Computed values

| Formula | Space group | Case | Functional | Remark | Result |
|---|---|---|---|---|---|
| α-GaN | - | Mn substituting for Ga next to the Ga vacancy (MnGa–VGa), charge +2, spin 5/2, about Cs symmetry, nucleus: Ga with 4 N at 1.93 to 1.95 Å, 6.11 Å from the atom with the most spin, mean of 2 alike | r2SCAN on HSE06 geometries | a state with opposed spins is lower; the ground state is unsure | nuclear quadrupole coupling constant (NQCC) of gallium-69 11.6 MHz; spin-up minus spin-down electron count in the atom's Voronoi cell -0.006 electrons |
| β-Ga₂O₃ | No. 12 | Li substituting for Ga next to the O vacancy (LiGa–VO), charge +2, spin 1, on the Ga site with 4 O at a mean 1.84 Å and the O site with 3 Ga at a mean 1.91 Å, about Cs symmetry, nucleus: Ga with 4 O at 1.83 to 1.89 Å, 1.89 Å from the atom with the most spin, mean of 2 alike | HSE | - | nuclear quadrupole coupling constant (NQCC) of gallium-69 25.3 MHz; EFG asymmetry parameter η 0.88; spin-up minus spin-down electron count in the atom's Voronoi cell -0.006 electrons; N_s↑ − N_s↓ in the atom's PAW sphere -0.004 electrons; p-projected spin magnetization within the atom's PAW sphere -0.010 electrons; integrated d spin density inside the atomic PAW sphere 0.004 electrons |